DFT results

DFT (PBEsol) gives Mn4Pt4BiSb3 (space group P-43m) an electronic DOS in a window of about ±0.4 eV centered on the Fermi energy of 0.300 states/eV per atom, a spin polarization near the Fermi level of 63.87 %, a Hill-averaged shear modulus G$_H$ of 28.68 GPa, a Hill-averaged Young's modulus of 79.71 GPa, an elastic constant C$_{11}$ of 146.7 GPa and an elastic constant C$_{12}$ of 107.5 GPa.

DFT (PBEsol) gives CsRbCa$_2$As$_2$ (space group P4mm) an elastic constant C$_{13}$ of 15.24 GPa, an elastic constant C$_{33}$ of 35.46 GPa, an elastic constant C$_{44}$ of 6.23 GPa, a ν$_H$ of 0.288, a polycrystalline longitudinal sound velocity of 3.238 km/s and a transverse sound velocity v$_t$ of the polycrystalline aggregate of 1.767 km/s.

optB88-vdW gives WRu5N3 (space group P3m1) an electronic DOS in a window of about ±0.2 eV centered on the Fermi energy of 1.048 states/eV per atom.

DFT (r2SCAN) gives LaZnSi (space group P4/nmm) (on the lattice of LaZnAl) an electronic DOS in a window of about ±0.2 eV centered on the Fermi energy of 0.794 states/eV per atom, an orientationally averaged unscreened plasma frequency of 3.726 eV, an ω$_p$ (basal plane) of 4.297 eV, a c-axis Drude plasma frequency of 2.174 eV, an orientationally averaged ρλ figure of merit of 15.87 10⁻¹⁶ Ω m² and a product of resistivity and electron mean free path in the ab plane of 12.72 10⁻¹⁶ Ω m².